First-principles data

Crystal & Space group & Case & Functional & Remark & Magnetization M [μB/atom] \\
\hline
SrFe2P4O14 & P-1 & +3% biaxial strain in the (001) plane & vdW-DF-cx & not the ground state & 0.5 \\
B2 MnZn & Pm-3m & -1.6% biaxial strain in the (001) plane & DFT (r2SCAN) & - & 0.0 \\